| compound | space group | functional | shear modulus [GPa] | Young's modulus [GPa] | Poisson ratio | density [g/cm³] | hydrostatic bulk modulus [GPa] | universal anisotropy index |
|---|---|---|---|---|---|---|---|---|
| PdTl₂Se₂ | Pbam | r²SCAN+rVV10 | 11.1 | 30.6 | 0.38 | 8.82 | 41.6 | 2.0 |
| Al₃V₄ | I4/mmm | DFT-r2SCAN | 97.3 | 241 | 0.24 | 4.76 | 152 | 0.46 |